Calculated properties

Compound & Space group & Functional & Density ρ [g/cc] & Formation energy with respect to competing phases [meV atom⁻¹] & Energy of cohesion [eV atom⁻¹] \\
\hline
SrCaSi & P-62m, hexagonal & r²SCAN & 2.84 & 41 & 3.35 \\